When the product complex of the gas-phase ligand exchange Sn(N(CH3)2)4 + AlCl3 → Sn(N(CH3)2)3Cl + Al(N(CH3)2)Cl2 (singlet spin state) is calculated with r²SCAN-D4//ωB97X-D3(BJ) (remark: not checked against measurements), the enthalpy relative to the separated reactants at 298 K is -233.4 kJ/mol.

When an O atom (of a hydroxyl; neighbours Ga at 1.89 Å (which has 4 O), Zn at 2.01 Å (4 O), Zn at 2.25 Å (4 O); H at 1.011 Å; 1.01 Å from the defect) at interstitial H (charge +1; as a hydroxyl; nearest metals Ga at 2.3 Å, Zn at 2.4 Å, Zn at 2.5 Å, Ga at 2.7 Å and Ga at 2.8 Å) in non-crystalline Ga-Zn oxide of metal composition Ga:Zn = 1:1 (1 eV smearing, energy calibration from the experimental ZnO peak position) is calculated with r²SCAN with a full core hole (remark: not checked against measurements; a learned potential made the glass), the O K-edge peak absorption cross section (single peak) is 1.61 Mb.